Simulation summary

B1 magnesium oxide, aluminum substitutional on magnesium adjacent to a nitrogen substitutional on oxygen, charge +1, spin 1/2, about C2v symmetry, nucleus: O with 6 Mg at 2.09 to 2.11 Å, 3.06 Å from the atom with the most spin, mean of 4 alike; PBEsol on HSE06 geometries; isotropic ¹⁷O hyperfine constant A_iso 0.15 MHz; uniaxial hyperfine constant b of the oxygen-17 nucleus (A∥ = a + 2b) -1.79 MHz; e²qQ/h for ¹⁷O 0.14 MHz; Voronoi spin population of the atom 0.009 electrons
β-Si3N4(0001) with 6.0 Si-H and 6.0 NH per nm², etch step (*N)2(*NH)SiH + H2O(g) → (*N)2(*NH)Si(OH) + H2(g) (H2O replacing H), 1.50 nm² supercell; transition-state theory on RPBE//r²SCAN+rVV10 (remark: r2SCAN+rVV10 missed its lab check on barriers); decadic logarithm of the barrier-crossing frequency per vacant site in s⁻¹ from the gas at 1 Torr and 25 °C -28.9; decadic logarithm of the barrier-crossing frequency per vacant site in s⁻¹ from the gas at 1 Torr and 250 °C -15.9; decadic logarithm of the barrier-crossing frequency per vacant site in s⁻¹ from the gas at 1 Torr and 600 °C -8.9
(0001)-oriented wurtzite AlN between shorted (001)-oriented palladium electrodes, monodomain ferroelectric 8 cation layers thick, fcc Pd constrained to its in-plane lattice, abrupt interfaces; spin-polarized r²SCAN+rVV10 on geometries relaxed without spin (remark: the same calculation in r2SCAN+rVV10 missed its lab check; includes any change in the interface's bonding); n-type Schottky barrier for P away from the electrode relative to P toward it 0.47 eV
elementary step SiFI* → SiI* + F* on the Si-terminated (210) surface of HfSi (cell with b < c < a); harmonic transition-state theory on RPBE//rev-vdW-DF2; log₁₀ of the forward rate constant k_f (s⁻¹) at 200 °C 8.2; log₁₀ of the forward rate constant k_f (s⁻¹) at 300 °C 9.0; log₁₀ of the forward rate constant k_f (s⁻¹) at 400 °C 9.6; log10 k_b (s⁻¹ per site, unit coverages) at 300 °C 6.4
θ-alumina, fluorine substitutional on oxygen adjacent to a fluorine substitutional on oxygen, lowest formation energy configuration for each q; DD-r²SCAN (remark: not checked against measurements); relaxation volume for q = -1, E_F at the VBM 8.5 Å3; charge-state -1 relaxation volume, Fermi level pinned to the conduction band edge 1.2 Å3
Al(C2H5)Cp adsorbed on Al-terminated D023-ZrAl3(110); optB88-vdW//rev-vdW-DF2 (remark: the same calculation in rev-vdW-DF2 missed its lab check; some starts fell apart, so it may be short-lived); formation energy w.r.t. Al(s) + CH4(g) + H2(g) 5.85 eV
Si(100)-(2×1), with one Br on each dimer atom, etch step (*Si)2(*SiBr)SiBr + HF(g) → (*Si)2SiBrF + *SiHBr (HF breaking the Si-Si dimer bond), 1.18 nm² cell; r²SCAN+rVV10 (remark: not checked against measurements); ΔE_ads prior to reaction (< 0 when bound) -0.25 eV; E_rxn (product minus isolated reactants) -0.26 eV
amorphous indium gallium oxide with an atomic In:Ga ratio of 2:1, Ga atom (bonded to 4 O; 3.89 Å from the defect) at interstitial H (charge -1; as H on metal; nearest metals In at 1.8 Å, In at 2.0 Å, Ga at 2.4 Å, Ga at 3.3 Å and Ga at 3.6 Å); r2SCAN meta-GGA (remark: such values missed their lab check; a learned potential made the glass; usually not the lowest form at this charge); NQCC C_Q for Ga-71 13.1 MHz; asymmetry parameter η of the electric field gradient tensor 0.49
amorphous In-Zn oxide (In:Zn = 5:1), O atom (bonded to 3 In and 1 Zn; 2.88 Å from the defect) at interstitial H (charge -1; as a hydroxyl; nearest metals In at 2.4 Å, Zn at 2.5 Å, In at 2.7 Å, In at 2.9 Å and In at 2.9 Å); r2SCAN meta-GGA (remark: such values missed their lab check; a learned potential made the glass; it may ionize in a larger cell; metals trap two of the electrons, and in HSE06 such forms are almost never as stable as charge +1); nuclear quadrupole coupling constant C_Q of ¹⁷O -2.84 MHz; asymmetry parameter η of the electric field gradient tensor 0.57
amorphous Ga-Zn oxide (Ga:Zn = 5:1), H atom (of a hydroxyl; nearest O at 0.977 and 1.92 Å; its O has Ga at 1.84 Å (which has 4 O), Ga at 1.95 Å (5 O)) at interstitial H (charge +1; as a hydroxyl; nearest metals Ga at 2.4 Å, Ga at 2.4 Å, Ga at 2.8 Å, Zn at 2.9 Å and Ga at 3.0 Å); LAK on r²SCAN geometries (remark: such values missed their lab check, which had only other elements; a learned potential made the glass); ²H C_Q 0.258 MHz; asymmetry parameter η of the electric field gradient tensor 0.09
wurtzite gallium nitride (P6_3mc), magnesium substitutional on gallium adjacent to a manganese substitutional on gallium, charge 0, spin 3/2, about Cs symmetry, nucleus: Mn with 4 N at 1.81 to 1.94 Å, part of the defect and with the most spin; PBEsol on HSE06 geometries (remark: not checked against measurements); ⁵⁵Mn NQCC (eQV_zz/h) 66.4 MHz
amorphous indium zinc oxide with an atomic In:Zn ratio of 1:2, O atom (bonded to 2 In and 2 Zn; 4.00 Å from the defect) at interstitial H (charge -1; as H on metal; nearest metals Zn at 1.6 Å, In at 1.9 Å, Zn at 2.1 Å, Zn at 2.6 Å and Zn at 3.2 Å); HSE06 on r²SCAN geometries (remark: such values missed their lab check; a learned potential made the glass; usually not the lowest form at this charge); nuclear quadrupole coupling constant C_Q of ¹⁷O 2.05 MHz
iron (Fe) (Im-3m), pure shear stress on the (123) plane in the [-1-11] direction; DFT (PBEsol); Fe–Fe distance for the most elongated Fe–Fe neighbor pair under 0% shear strain 2.788 Å; Fe–Fe distance for the most elongated Fe–Fe neighbor pair under 1.4% shear strain 2.809 Å; Fe–Fe distance for the most elongated Fe–Fe neighbor pair under 3.5% shear strain 2.842 Å; Fe–Fe distance for the most elongated Fe–Fe neighbor pair under 7% shear strain 2.900 Å; Fe–Fe distance for the most elongated Fe–Fe neighbor pair under 10.5% shear strain 2.960 Å; Fe–Fe distance for the most elongated Fe–Fe neighbor pair under 14% shear strain 3.023 Å
the reaction cyclo[CH(SiH3)CHCHCHCH]* → cyclo[CH(SiH2)CHCHCHCH]* + H* on Ni/Si-terminated NiSi(010) (axes b < a < c); harmonic transition-state theory on RPBE//rev-vdW-DF2; log₁₀ of the forward rate constant k_f (s⁻¹) at 200 °C 12.3; log₁₀ of the forward rate constant k_f (s⁻¹) at 300 °C 12.5; log₁₀ of the forward rate constant k_f (s⁻¹) at 400 °C 12.6; log10 k_b (s⁻¹ per site, unit coverages) at 300 °C 8.7; common logarithm of the reaction probability per molecule striking the surface from the gas at 300 °C 0.0
gas-phase dissociative ionization e⁻ + PdF(hfac) → Pd(hfac) + F⁺ + 2 e⁻, hfac: hexafluoroacetylacetonato; B2GP-PLYP-D3(BJ)//ωB97X-D3(BJ) (remark: not checked against measurements); minimum energy thermochemically required for the reaction at 0 K 20.45 eV
amorphous In-Ga-Zn oxide (In:Ga:Zn = 2:1:2), Ga atom (bonded to 4 O; 3.36 Å from the defect) at interstitial H (charge -1; as H on metal; nearest metals Ga at 1.6 Å, Ga at 1.9 Å, Zn at 3.1 Å, In at 3.1 Å and Ga at 3.4 Å); HSE06 on r²SCAN geometries (remark: such values missed their lab check; a learned potential made the glass; usually not the lowest form at this charge; includes a lasting rearrangement of the glass); NQCC C_Q for Ga-71 -20.0 MHz